{"compound": "Ta2W7", "space_group": "P-3m1, trigonal", "method": "EAM (force field)", "GH [GPa]": 134.0, "VRH-averaged elastic modulus E [GPa]": 346.9, "elastic constant C11 [GPa]": 465.1, "elastic constant C12 [GPa]": 193.5, "elastic constant C13 [GPa]": 186.4, "elastic constant C33 [GPa]": 471.0}
{"compound": "Ag2FeInO4", "space_group": "C2/m, monoclinic", "method": "r²SCAN", "GH [GPa]": 33.21, "VRH-averaged elastic modulus E [GPa]": 92.14, "maximum phonon frequency at Γ (simulation cell) [cm⁻¹]": 655.7, "largest local spin magnetic moment μ_spin [μB]": 4.044, "Hill-averaged Poisson ratio": 0.387, "polycrystalline longitudinal sound velocity [km/s]": 5.115}